First-principles data

Task: estimate the r2SCAN+rVV10 result for SnRbSe2S [P-1].
Answer: electrons per atom (filled shells, Rb 4p) 6.0, band centre from the valence band top (filled shells, Rb 4p) -10.62 eV, electrons per atom (filled shells, Sn 5s) 1.2, band centre from the valence band top (filled shells, Sn 5s) -7.93 eV, electrons per atom (filled shells, Sn 5p) 2.0 and electrons per atom (filled shells, Se 4p) 4.5

Task: estimate the r2SCAN result for PtSi2 [Pnnm].
Answer: electrons per atom (filled shells, Pt 5d) 8.9, band centre from the Fermi level (filled shells, Pt 5d) -4.69 eV, electrons per atom (filled shells, Si 3p) 2.7 and band centre from the Fermi level (filled shells, Si 3p) -3.99 eV

Task: estimate the r2SCAN result for the La-Pd-Au compound LaPdAu$_3$ [P2$_1$/m, #11].
Answer: electrons per atom (filled shells, Au 5d) 9.7 and band centre from the Fermi level (filled shells, Au 5d) -4.51 eV

Q: What does r2SCAN give for the Ag-Ga-Al compound Ag$_3$GaAl [Cmcm, #63]?
A: The electrons per atom (filled shells, Ag 4d) is 9.8, the band centre from the Fermi level (filled shells, Ag 4d) is -5.49 eV, the electrons per atom (filled shells, Ga 4s) is 1.3, the band centre from the Fermi level (filled shells, Ga 4s) is -6.36 eV, the electrons per atom (filled shells, Ga 4p) is 2.4 and the band centre from the Fermi level (filled shells, Ga 4p) is -3.68 eV.

Task: estimate the r2SCAN result for the Hf-Ti-Zn compound Hf$_3$Ti$_2$Zn$_3$ [Immm, #71].
Answer: electrons per atom (filled shells, Hf 5d) 3.5, band centre from the Fermi level (filled shells, Hf 5d) -1.77 eV, electrons per atom (filled shells, Ti 3d) 2.9, band centre from the Fermi level (filled shells, Ti 3d) -1.23 eV, electrons per atom (filled shells, Zn 3d) 9.9 and band centre from the Fermi level (filled shells, Zn 3d) -7.29 eV

Q: What does r2SCAN give for the Sc-Ru-Pt-Al compound ScRuPtAl [F$\bar{4}$3m, #216]?
A: The electrons per atom (filled shells, Sc 3d) is 1.9, the band centre from the Fermi level (filled shells, Sc 3d) is -3.14 eV, the electrons per atom (filled shells, Ru 4d) is 7.6, the band centre from the Fermi level (filled shells, Ru 4d) is -2.37 eV, the electrons per atom (filled shells, Pt 5d) is 8.9 and the band centre from the Fermi level (filled shells, Pt 5d) is -4.51 eV.

Q: What does r2SCAN+rVV10 give for BaAg$_2$SeS [I4cm, #108]?
A: The electrons per atom (filled shells, Ag 4d) is 9.9, the band centre from the valence band top (filled shells, Ag 4d) is -3.40 eV, the electrons per atom (filled shells, Ba 5p) is 6.0, the band centre from the valence band top (filled shells, Ba 5p) is -12.35 eV, the electrons per atom (filled shells, Se 4p) is 5.3 and the band centre from the valence band top (filled shells, Se 4p) is -1.65 eV.

Q: What does r2SCAN+rVV10 give for hexagonal K$_3$Bi [P6$_3$cm, #185]?
A: The electrons per atom (filled shells, K 3p) is 6.0, the band centre from the valence band top (filled shells, K 3p) is -14.80 eV, the electrons per atom (filled shells, Bi 6s) is 1.8, the band centre from the valence band top (filled shells, Bi 6s) is -8.94 eV, the electrons per atom (filled shells, Bi 6p) is 4.7 and the band centre from the valence band top (filled shells, Bi 6p) is -0.32 eV.

Task: estimate the r2SCAN result for the titanium nickel tin antimonide Ti$_{10}$NiSnSb$_4$ [I422, #97].
Answer: electrons per atom (filled shells, Sn 5p) 3.3, band centre from the Fermi level (filled shells, Sn 5p) -3.21 eV, electrons per atom (filled shells, Sb 5s) 1.5, band centre from the Fermi level (filled shells, Sb 5s) -10.44 eV, electrons per atom (filled shells, Sb 5p) 3.8 and band centre from the Fermi level (filled shells, Sb 5p) -3.82 eV

Task: estimate the r2SCAN result for Ac$_2$(CN$_2$)S$_2$ [C2/m, #12].
Answer: electrons per atom (filled shells, Ac 6d) 1.5, band centre from the valence band top (filled shells, Ac 6d) -2.73 eV, electrons per atom (filled shells, Ac 5f) 0.4, band centre from the valence band top (filled shells, Ac 5f) -2.17 eV, electrons per atom (filled shells, C 2p) 1.9 and band centre from the valence band top (filled shells, C 2p) -5.07 eV

Q: What does r2SCAN give for AuSb2P [Cm]?
A: The electrons per atom (filled shells, Au 5d) is 9.6, the band centre from the Fermi level (filled shells, Au 5d) is -5.08 eV, the electrons per atom (filled shells, Sb 5s) is 1.8, the band centre from the Fermi level (filled shells, Sb 5s) is -9.27 eV, the electrons per atom (filled shells, Sb 5p) is 3.1 and the band centre from the Fermi level (filled shells, Sb 5p) is -3.67 eV.

Task: estimate the r2SCAN result for the Ba-Mg-Ga compound Ba$_2$Mg$_5$Ga$_3$ [Ibam, #72].
Answer: electrons per atom (filled shells, Ba 5p) 6.0, band centre from the Fermi level (filled shells, Ba 5p) -13.62 eV, electrons per atom (filled shells, Ga 4s) 1.7, band centre from the Fermi level (filled shells, Ga 4s) -5.81 eV, electrons per atom (filled shells, Ga 4p) 3.5 and band centre from the Fermi level (filled shells, Ga 4p) -1.36 eV

Task: estimate the r2SCAN result for Ba$_3$ZnTiWO$_9$ [P6$_3$mc, #186].
Answer: electrons per atom (filled shells, W 5d) 3.1, band centre from the valence band top (filled shells, W 5d) -4.24 eV, electrons per atom (filled shells, O 2p) 5.1 and band centre from the valence band top (filled shells, O 2p) -2.00 eV

Q: What does r2SCAN give for LiGa(PO$_4$)F [P$\bar{1}$, #2]?
A: The electrons per atom (filled shells, O 2p) is 5.0, the band centre from the valence band top (filled shells, O 2p) is -2.66 eV, the electrons per atom (filled shells, F 2p) is 5.6 and the band centre from the valence band top (filled shells, F 2p) is -3.97 eV.

Q: What does r2SCAN give for Ba2AgTeO6 [Fm-3m]?
A: The electrons per atom (filled shells, Ag 4d) is 9.4, the band centre from the Fermi level (filled shells, Ag 4d) is -2.97 eV, the electrons per atom (filled shells, Ba 5p) is 5.9, the band centre from the Fermi level (filled shells, Ba 5p) is -10.93 eV, the electrons per atom (filled shells, Te 5s) is 0.7 and the band centre from the Fermi level (filled shells, Te 5s) is -9.55 eV.

Task: estimate the r2SCAN+rVV10 result for the manganese chromium telluride Mn$_2$CrTe$_4$ [Imma, #74].
Answer: electrons per atom (filled shells, Mn 3d) 5.4, band centre from the Fermi level (filled shells, Mn 3d) -3.76 eV, electrons per atom (filled shells, Cr 3d) 4.8, band centre from the Fermi level (filled shells, Cr 3d) -2.31 eV, electrons per atom (filled shells, Te 5s) 1.8 and band centre from the Fermi level (filled shells, Te 5s) -11.51 eV